LDA gives a rock-salt caesium chloride(110) slab (4.9 Å film) an electron affinity (EA) of 1.48 eV. LDA gives L21-TiNi₂Al (remark: doubtful: it includes the strain energy of another functional's geometry) a ΔH_f of -0.64 eV per atom. PBE predicts that a CuPt-ordered InGaSb₂(11-20) slab (9.1 Å film) has a computed E_g (direct) of 0.758 eV. In experiments on bulk Ga0.5In0.5Sb (alloy, F-43m), the band gap is 0.43 eV. PBE+D3(BJ) gives a neutral Se vacancy (next to 2 Mo and 1 Ta) in Ta2WMoSe8 [Pmm2] (24-atom cell) an avg. 1NN radial relaxation around the defect (+ outward, − inward) of -0.111 angstrom and a max. displacement of host atoms of 0.145 angstrom. LDA gives a two-dimensional (2D) nanosheet of MoSeTe [Pnma] (1 layer) a cleavage energy of 0.37 J m-2. r2SCAN predicts that Ti₆C₅N [C2/m] has a mean density of states in a window of roughly ±0.4 eV centred on E_F of 0.172 states/eV per atom. PBEsol gives the neutral oxygen vacancy (3-fold site) in HfSnSi₂O₈ [I-4m2] (36-atom cell, from the pure elements) a formation energy of 5.21 eV. PET-OMAD-S (machine-learned potential) gives a neutral Ti-on-Al antisite (site 2 of 4) in Ti3Al5 [Pmmm] (32-atom cell, Ti-rich) a formation energy of 0.17 eV. optB88-vdW predicts that a neutral Te-on-S antisite in Pb4SSe2Te [Pmm2] (32-atom cell, from the pure elements) has a formation energy of 0.48 eV. PBE gives a RuNiGe₄(11-20) slab [R-3m] (6.1 Å film) a surface formation energy of 0.89 J m-2. LDA predicts that the (100) surface of rutile GeO2 [P42/mnm] (11.2 Å film) has an ionization potential (IP) of 8.51 eV. r2SCAN predicts that a CdMgTe₂(11-20) slab [P3m1] (4.6 Å film) has an ionization potential (IP) of 6.06 eV. PBEsol predicts that AuCuSn2 [Pnnm] has a lattice parameter along the a axis of 5.227 angstrom, a length of lattice vector b of 7.279 angstrom, a lattice parameter c of 4.309 angstrom, a density ρ of 10.09 g/cm^3, a nearest-neighbor distance averaged over all atoms of 2.671 angstrom and a shortest interatomic distance d_min of 2.613 angstrom. r2SCAN gives As substituting for Si (site 1 of 4) in Hf2ZrTiSi4 [Pm] (1 in 16) a mean density of states in a window of roughly ±0.4 eV centred on E_F of 0.309 states/eV per atom. PBE gives YHfCoNi [Pmc2₁] an atomic volume of 17.9 A^3/atom. LDA gives a phosphorus substitutional on nitrogen in calcium pernitride (CaN₂) [I4/mmm] (1 in 16) a mean density of states in a window of roughly ±0.4 eV centred on E_F of 0.447 states/eV per atom.